Simulation summary

We ran r2SCAN on Zr4TaAl3 (110) (#140) and found that its work function Φ is 4.1 eV.
We ran r2SCAN on Cr3GeC (#63) and found that its formation energy per atom is 0.0 eV atom⁻¹.
We ran r2SCAN+U on Rb2LiFeF6 (#225) and found that its computed minimum direct energy gap is 3.82 eV.
When TlAgO2 (#166) is calculated with HSE06, the computed bandgap energy is 0.3 eV.
When AgSbTe (#62) is calculated with HSE06, the HSE06 bulk modulus is 36.7 GPa, the shear modulus (HSE06) is 12 GPa and the Young's modulus calculated with HSE06 is 32 GPa.
When K2Al2O(OH)6 (#41) is calculated with r2SCAN, at 300 K with vibrations, the vibrationally corrected r²SCAN volume at room temperature is 11.49 Å3/atom.
When chalcopyrite MgSnAs2 (#122) is calculated with the RPA on a second structure type (on r2SCAN's orbitals), the relative energy of the α-NaFeO2 structure type in the random-phase approximation is 178 meV/atom and the magnitude of the RPA total-energy difference relative to the α-NaFeO2-type phase is 178 meV/atom.
We ran r2SCAN+rVV10 on the (10-1) surface of CaC2-III (C2/m) and found that its surface formation energy is 0.7 J/m^2.
We ran r2SCAN on Sr2(O2)F2 (#12) and found that its formation energy per atom is -3.2 eV atom⁻¹.
When Ce2Ru2Sn (#65) is calculated with r2SCAN, the net magnetization is 0.0 μ_B/atom.
When UCo5 (#166) is calculated with r2SCAN, the mass density is 11.23 g/cm^3, the signed distance to the hull of all other phases (positive above) is 35 meV/atom, the cohesive energy per atom is 4.87 eV atom⁻¹ and the total density of states (TDOS) at EF is 0.85 per eV per atom.
When elpasolite Cs2NaYF6 (Fm-3m) (gap: HSE06, wavelength: 193, thickness: 500) is calculated with r2SCAN+rVV10 with independent particles and HSE06's gap, where absorption reaches 1 per μm, the photon energy at α = 1 × 10⁴ cm⁻¹ is 9.48 eV.
We ran r2SCAN on mullite-type Bi2Ga4O9 and found that its net magnetization is 0.0 μ_B/atom.
When K2AuP (#63) is calculated with r2SCAN+rVV10, the bulk modulus K is 28 GPa.
When Ti5GeSi2 (#140) is calculated with r2SCAN+DMFT at 600 K with a fixed double counting, paramagnetic, the DMFT gap in the paramagnetic phase is 0.0 eV, the DMFT mass enhancement is 1.22, the γ_DMFT per f.u. is 22.5 mJ/(mol K²), the largest DMFT instantaneous on-site magnetic moment (z component) is 1.62 Bohr magnetons and the maximum single-axis long-lived local moment of the paramagnetic phase from DMFT is 0.20 Bohr magnetons.
When Zn2TeSe (#115) is calculated with HSE06+D3, the computed bandgap energy is 2.0 eV. When ZnSe0.5Te0.5 (alloy, F-43m) is measured, the band gap is 2.12 eV.